Calculated properties

Task: estimate the r2SCAN result for Hg1 Na2 Se4 Si1 (I-42m, No. 121).
Answer: E_f -0.79 eV/atom

Task: estimate the r2SCAN+D4 result for wurtz-stannite Ag2CdSiS4.
Answer: E_f -0.63 eV/atom